Calculated properties

ordered Sn0.5Ge0.5O2 (I-4m2), (001) biaxial strain, ε = -1% by hybrid DFT (HSE06) => calculated minimum direct band gap 3.821 eV
AlIn3Sc3N7 (R3m) by WC => calculated minimum direct band gap 1.622 eV
YKS2 (R-3m), (11-20) biaxial strain, ε = +2% by hybrid DFT (HSE06) => calculated minimum direct band gap 4.029 eV, energy difference ΔE with respect to the unstrained lattice 6.026 meV atom⁻¹, average in-plane stress (tensile positive) 1.809 GPa
N3Cl (chlorine azide) (Cmc21) by HSE06+D3(BJ) => calculated minimum direct band gap 3.883 eV